r2SCAN+rVV10 predicts that Hf(NEt2)4 adsorbed on bare Mo(110) (molecular adsorption, coverage 0.65 nm⁻²) has a length of the shortest adsorbate-to-surface C-Mo bond of 2.66 Å, a length of the shortest adsorbate-to-surface N-Mo bond of 2.33 Å, a length of the shortest adsorbate-to-surface H-Mo bond of 2.15 Å, a largest Hf-N bond length change upon adsorption of 0.161 Å, a largest C-N bond length change upon adsorption of 0.037 Å and a largest C-H bond length change upon adsorption of 0.031 Å.